| crystal | symmetry | case | functional | DOS near E_F (about ±0.2 eV) [states/eV per atom] |
|---|---|---|---|---|
| Al3PtHf3Ge2 | P-62m, hexagonal | (10-10) slab, slab thickness = 17.6 Å | DFT-HSE06 | 0.410 |